First-principles data

We ran r²SCAN+rVV10 on antipolar orthorhombic (Pbca) Hf0.5Zr0.5O2 with Gd on 6.25% of the cation sites and F on 3.12% of the anion sites (stress-free, one quasi-random Hf15Zr15Gd2O62F2 cell) and found that its effective coordination number (ECN) of O is 3.4, its average bond length of O is 2.145 angstrom, its effective coordination number (ECN) of F is 3.0 and its average bond length of F is 2.215 angstrom.
When antipolar orthorhombic Pbca Hf0.5Zr0.5O2 with an yttrium cation fraction of 6.25% and a compensating oxygen-vacancy concentration of 1.56% of O sites (epitaxially strained to the (001) plane of the polar phase at -1% biaxial strain, in its own lowest-energy orientation, single Hf15Zr15Y2O63 SQS) is calculated with r²SCAN+rVV10, the effective coordination number (ECN) of O is 3.4 and the average bond length of O is 2.136 angstrom.
We ran r²SCAN+rVV10 on ZrO2 in the polar orthorhombic Pca2_1 structure with Ga replacing 3.12% and Sc replacing 3.12% of the cations, charge-balanced by vacancies on 1.56% of the O sites (zero external stress, random alloy modelled by one Zr30GaScO63 SQS) and found that its effective coordination number (ECN) of O is 3.4 and its average bond length of O is 2.135 angstrom.
When antipolar orthorhombic Pbca Hf0.5Zr0.5O2 with a gadolinium cation fraction of 12.5% and a compensating oxygen-vacancy concentration of 3.12% of O sites (zero external stress, random alloy modelled by one Hf14Zr14Gd4O62 SQS) is calculated with r²SCAN+rVV10, the effective coordination number (ECN) of O is 3.4 and the average bond length of O is 2.146 angstrom.
We ran r²SCAN+rVV10 on polar orthorhombic (Pca21) ZrO2 with Y on 6.25% of the cation sites, Ga on 6.25% of the cation sites and compensating vacancies on 3.12% of the O sites (stress-free, one quasi-random Zr28Y2Ga2O62 cell) and found that its effective coordination number (ECN) of O is 3.3 and its average bond length of O is 2.131 angstrom.
When polar orthorhombic (Pca21) Hf0.5Zr0.5O2 with Ti on 6.25% of the cation sites ((111) film at +1% biaxial strain, one quasi-random Hf15Zr15Ti2O64 cell) is calculated with r²SCAN+rVV10, the effective coordination number (ECN) of O is 3.3 and the average bond length of O is 2.128 angstrom.
When Mg:Hf0.5Zr0.5O2 in the non-polar Pbcn phase, with Mg on 3.12% of cation sites and compensating V_O on 1.56% of O sites (zero external stress, random alloy modelled by one Zr16Hf15MgO63 SQS) is calculated with r²SCAN+rVV10, the effective coordination number (ECN) of O is 2.9 and the average bond length of O is 2.085 angstrom.
When vacancy-compensated Er-doped Pca2₁ Hf0.5Zr0.5O2, Er on 6.25% of cation sites and vacancies on 1.56% of O sites ((001) film, εxx = εyy = +2%, single SQS cell (Hf15Zr15Er2O63)) is calculated with r²SCAN+rVV10, the effective coordination number (ECN) of O is 3.3 and the average bond length of O is 2.152 angstrom.
When antipolar orthorhombic (Pbca) Hf0.5Zr0.5O2 with Sc on 6.25% of the cation sites and compensating vacancies on 1.56% of the O sites (stress-free, one quasi-random Hf15Zr15Sc2O63 cell) is calculated with r²SCAN+rVV10, the effective coordination number (ECN) of O is 3.4 and the average bond length of O is 2.136 angstrom.
We ran r²SCAN+rVV10 on vacancy-compensated Ga-doped Pca2₁ Hf0.5Zr0.5O2, Ga on 6.25% of cation sites and vacancies on 1.56% of O sites (epitaxially strained to the (001) plane of the polar phase at +3% biaxial strain, in its own lowest-energy orientation, single Hf15Zr15Ga2O63 SQS) and found that its effective coordination number (ECN) of O is 3.2 and its average bond length of O is 2.125 angstrom.
We ran r²SCAN+rVV10 on antipolar orthorhombic (Pbca) HfO2 with Lu on 6.25% of the cation sites and Ta on 6.25% of the cation sites (stress-free, one quasi-random Hf28Lu2Ta2O64 cell) and found that its effective coordination number (ECN) of O is 3.4 and its average bond length of O is 2.129 angstrom.
We ran r²SCAN+rVV10 on Ca-doped tetragonal (P42/nmc) Hf0.5Zr0.5O2 with Ca on 6.25% of cation sites and compensating vacancies on 3.12% of O sites (epitaxially strained to the (111) plane of the polar phase at 0% biaxial strain, in its own lowest-energy orientation, single Hf15Zr15Ca2O62 SQS) (remark: the tetragonal cell is distorted, and is tetragonal only on average) and found that its effective coordination number (ECN) of O is 3.4 and its average bond length of O is 2.150 angstrom.
When Sc/V co-doped tetragonal ZrO2 (P42/nmc) with 9.38% Sc and 9.38% V on the cation sites (zero external stress, random alloy modelled by one Zr26Sc3V3O64 SQS) is calculated with r²SCAN+rVV10, the effective coordination number (ECN) of O is 2.9 and the average bond length of O is 2.061 angstrom.
We ran r²SCAN+rVV10 on Li/Ga co-doped rocksalt ZnO with 8.33% Li and 8.33% Ga on the cation sites (zero external stress, random alloy modelled by one Zn40Li4Ga4O48 SQS) and found that its effective coordination number (ECN) of O is 5.9 and its average bond length of O is 2.111 angstrom.
When antipolar orthorhombic (Pbca) Hf0.5Zr0.5O2 with Si on 12.5% of the cation sites (stress-free, one quasi-random Hf14Zr14Si4O64 cell) is calculated with r²SCAN+rVV10, the effective coordination number (ECN) of O is 2.8 and the average bond length of O is 2.023 angstrom.
When polar orthorhombic (Pca21) ZrO2 with In on 3.12% of the cation sites and Nb on 3.12% of the cation sites (stress-free, one quasi-random Zr30InNbO64 cell) is calculated with r²SCAN+rVV10, the effective coordination number (ECN) of O is 3.4 and the average bond length of O is 2.141 angstrom.
We ran r²SCAN+rVV10 on co-substituted orthorhombic HfO2 (space group Pbcn, No. 60) with cation-site occupancies of 12.5% Y and 6.25% Ge and 3.12% of the O sublattice unoccupied to balance the charge (zero external stress, random alloy modelled by one Hf26Y4Ge2O62 SQS) and found that its effective coordination number (ECN) of O is 2.8 and its average bond length of O is 2.064 angstrom.
When tetragonal (P42/nmc) HfO2 with Sc on 3.12% of the cation sites and Nb on 3.12% of the cation sites (stress-free, one quasi-random Hf30ScNbO64 cell) is calculated with r²SCAN+rVV10, the effective coordination number (ECN) of O is 3.2 and the average bond length of O is 2.130 angstrom.
We ran r²SCAN+rVV10 on ZrO2:Al,Ta (6.25 and 6.25 cat%, respectively) in the monoclinic P21/c phase (zero external stress, random alloy modelled by one Zr28Al2Ta2O64 SQS) and found that its effective coordination number (ECN) of O is 3.3 and its average bond length of O is 2.116 angstrom.
When P21/c Hf0.5Zr0.5O2 with 3.12% of the cations replaced by Ba, charge-balanced by O vacancies at 1.56% site concentration (epitaxially strained to the (001) plane of the polar phase at -3% biaxial strain, in its own lowest-energy orientation, single Zr16Hf15BaO63 SQS) is calculated with r²SCAN+rVV10, the effective coordination number (ECN) of O is 3.3 and the average bond length of O is 2.106 angstrom.
We ran r²SCAN+rVV10 on antipolar orthorhombic Pbca Hf0.5Zr0.5O2 with a beryllium cation fraction of 9.38% and a compensating oxygen-vacancy concentration of 4.69% of O sites (zero external stress, random alloy modelled by one Zr15Hf14Be3O61 SQS) and found that its effective coordination number (ECN) of O is 3.0 and its average bond length of O is 2.047 angstrom.
When polar orthorhombic (Pca21) Hf0.5Zr0.5O2 with Sr on 3.12% of the cation sites and compensating vacancies on 1.56% of the O sites ((001) film at -1% biaxial strain, one quasi-random Zr16Hf15SrO63 cell) is calculated with r²SCAN+rVV10, the effective coordination number (ECN) of O is 3.4 and the average bond length of O is 2.129 angstrom.
When Pca2_1 Hf0.5Zr0.5O2:V with 12.5% V and 3.12% charge-compensating vacancies, both on the cation sublattice (zero external stress, random alloy modelled by one Zr14Hf13V4O64 SQS) is calculated with r²SCAN+rVV10, the effective coordination number (ECN) of O is 2.8 and the average bond length of O is 2.047 angstrom.
When co-substituted orthorhombic HfO2 (space group Pbcn, No. 60) with cation-site occupancies of 3.12% Gd and 3.12% Sc and 1.56% of the O sublattice unoccupied to balance the charge (zero external stress, random alloy modelled by one Hf30GdScO63 SQS) is calculated with r²SCAN+rVV10, the effective coordination number (ECN) of O is 2.9 and the average bond length of O is 2.083 angstrom.